Simulation summary

Formula & Symmetry & System & Method & Polarization anisotropy of the absorption onset with spin-orbit coupling [eV] & Absorption coefficient at 343 nm with SOC [per μm] & Maximum theoretical photovoltaic efficiency of a 500 nm thick absorber layer including spin-orbit coupling [%] & Electronic part of the relative permittivity at the IPA level with spin-orbit effects \\
\hline
LaTa3W2MoS12 & P21/m & gap: HSE06, wavelength: 343, thickness: 500 & r2SCAN with spin-orbit coupling, by independent particles and with the shift to HSE06's gap & 0.14 & 51.43 & 25.8 & 9.98 \\